Simulation summary

rhodium silicide (space group Pnma), dissolved Al, rich limits set by the pure elements or spontaneous vacancies, ignoring other compounds; r2SCAN (remark: this method missed its lab check); equilibrium activation energy of diffusion by Si vacancies, from its most stable site (Rh-rich) 2.22 eV; equilibrium activation energy of diffusion by Si vacancies, from its most stable site (Si-rich) 4.03 eV